Simulation summary

| formula | system | functional | lowest Hirshfeld spin population on one ethylmethylamido ligand | highest Hirshfeld spin population on one ethylmethylamido ligand |
|---|---|---|---|---|
| gaseous PH(NEtMe)2⁺ | doublet, cation of: bis(ethylmethylamino)phosphine | ωB97X-D3(BJ) | 0.09 | 0.45 |